DFT results

Calculations on the (010) surface of Ba1 Cu2 Sb2 Se6 [P1̄] (13.6 Å film) with DFT-LDA yield an ionization potential of 5.25 eV. Calculations on the (100) surface of Ge1 O6 Sc1 Ta1 [P4₂nm] (9.3 Å film) with DFT-LDA yield an ionization potential of 8.02 eV. Calculations on a sheet of CrSeI [Pmmn] (1 layer) with r²SCAN+rVV10 yield an ionization potential of 5.89 eV. Calculations on the (112̄0) surface of Mn1 O6 Sr1 Te1 [P312] (10.2 Å film) with GGA-PBEsol yield an ionization potential of 5.60 eV. With GGA-PBEsol, we obtain for the (101̄0) surface of Ge2 K2 O7 Pb2 [P3̄] (10.0 Å film) an ionization potential of 4.71 eV. Calculations on the (100) surface of Pb4 Se5 Sn1 [C2/m] (12.4 Å film) with r²SCAN-L yield an ionization potential of 4.57 eV. With TPSS, we obtain for an atomically thin sheet of Hf3 S2 Se6 Zr1 [Pm] (1 layer) an ionization potential of 5.77 eV. Calculations on the (110) surface of As2 Ba1 Ca1 Zn1 [Cmc2₁] (16.7 Å film) with HSEsol yield an ionization potential of 3.12 eV. Calculations on S(O) in a sheet of germanium(II) oxide (1 in 16) with HSE (remark: doubtful) yield an ionization potential of 6.07 eV. Calculations on the (110) surface of B2CS [I-42d] (8.8 Å film) with r²SCAN+rVV10 yield an ionization potential of 5.24 eV. With HSE, we obtain for an atomically thin sheet of In1 O3 Sb1 an ionization potential of 6.25 eV. Calculations on the (112̄0) surface of F6 Pb1 Pd1 [R3̄m] (3.7 Å film) with r²SCAN yield an ionization potential of 8.37 eV. Calculations on neutral Al(Ga) in a sheet of Al1 Ga1 Se3 (60-atom cell) with HISS yield an ionization potential of 7.10 eV. With GGA-PBEsol, we obtain for the (112̄0) surface of As1 In4 N3 [P3m1] (5.5 Å film) an ionization potential of 4.99 eV. Calculations on the (112̄0) surface of Ca1 Hg1 O2 [R3̄m] (3.6 Å film) with GGA-PBEsol yield an ionization potential of 5.62 eV. Calculations on the (110) surface of Sn2 Sr1 Te3 [Pmc2₁] (12.1 Å film) with HSE yield an ionization potential of 4.71 eV. Calculations on the (112̄0) surface of C1 Ge3 [R3̄m] (3.6 Å film) with r²SCAN yield an ionization potential of 4.59 eV. Calculations on an atomically thin sheet of Pt1 S10 Sn4 [C2/m] (2 layers) with DFT-LDA yield an ionization potential of 6.51 eV. With r²SCAN, we obtain for the (100) surface of Br2 Cl4 Cs2 Te1 [I4/mmm] (7.5 Å film) an ionization potential of 6.59 eV. With PBEsol+D3(BJ), we obtain for the (100) surface of K2NaI3 [Immm] (4.8 Å film) an ionization potential of 5.80 eV. Calculations on the (110) surface of Li2SiO3 [Cmc21] (14.0 Å film) with GGA-PBEsol yield an ionization potential of 5.84 eV. Calculations on the (100) surface of γ-tellurium(IV) oxide [P2₁2₁2₁] (6.4 Å film) with r²SCAN yield an ionization potential of 6.68 eV. With r²SCAN, we obtain for the (010) surface of Hg1 S2 Zn1 [Pna2₁] (11.9 Å film) an ionization potential of 6.08 eV. With r²SCAN, we obtain for neutral V(Se) (site 3 of 3) in a sheet of Hf2 Pt2 S3 Se5 (36-atom cell) (remark: doubtful) an ionization potential of 5.82 eV. Calculations on the (101̄0) surface of Na6 O1 Te2 [P3̄m1] (11.8 Å film) with r²SCAN yield an ionization potential of 4.67 eV. Calculations on the (001) surface of potassium tetrachloridoferrate(III) [P2₁/c] (9.7 Å film) with HSE yield an ionization potential of 8.55 eV. Calculations on a slab model of the (100) surface of B2 C2 Sr1 (about 8 Å thick ({110} on the underlying tetragonal axes)) with HSE yield an ionization potential of 4.49 eV. With r²SCAN, we obtain for the (100) surface of silver tetrathioarsenate [I4̄2m] (5.6 Å film) an ionization potential of 6.01 eV. Calculations on the (010) surface of Cd2 S2 Te1 Zn1 [Cm] (6.2 Å film) with GGA-PBEsol yield an ionization potential of 5.62 eV. With HLE17, we obtain for the (100) surface of Al1 As2 B2 P1 [Imm2] (5.3 Å film) an ionization potential of 6.43 eV. With r²SCAN, we obtain for the (112̄0) surface of Al1 In3 O6 [P6̄m2] (5.1 Å film) an ionization potential of 6.06 eV. Calculations on the (100) surface of Ag2 As1 S4 Tl1 [I222] (10.0 Å film) with WC (remark: doubtful: the cells may differ in a second way, such as a distortion that only some of them made, so their differences needn't come from the stated change) yield an ionization potential of 5.15 eV.